Calculated properties

formula	system	theory	remark	result
bare Ru(0001) surface	surface Ru atom (bonded to 9 Ru, and to N and Si of the adsorbate; level with the adsorbate-free surface's top heavy atom) beside reacted SiH3(NEt2) (split into C4H10NSi (on Ru) and 3 × H (on Ru)), 0.99 nm⁻² coverage	RPBE ΔSCF on r2SCAN+rVV10 geometries	its lab check passed, but had no case like this; other products may be lower	EB(Ru 3d5/2) (EF = 0, calibrated to one experimental line) 279.86 eV; XPS chemical shift of Ru 3d5/2 from the substrate component -0.14 eV
N-doped Rh(100) (one substitutional dopant, site 3.7 Å below the surface)	nitrogen relaxes away from the ideal site	BEEF-vdW on rescaled rev-vdW-DF2 geometries	the same calculation in rev-vdW-DF2 missed its lab check on pure metals	reaction energy of N-for-Rh substitution by NH₃ gas, with 3/2 H₂(g) and solid Rh as by-products 3.66 eV
the gas-phase reaction Al(MeCp)3 → Al(MeCp)2 + MeCp	-	r2SCAN-D4//PBE0-D3(BJ)	not checked against measurements	DH_298 (bond dissociation enthalpy) 248.1 kJ mol⁻¹
hydroxylated monoclinic HfO2(001), with 7.6 bridging OH per nm², after replacing 5.7 OH per nm² by Br	reaction OH(surface) + HBr(g) → Br(surface) + H2O(g), 1.05 nm² cell	HSE06//r2SCAN+rVV10	not checked against measurements	mean reaction energy between zero coverage and this coverage 0.10 eV; mean reaction energy between 3.8 nm⁻² and this coverage 0.30 eV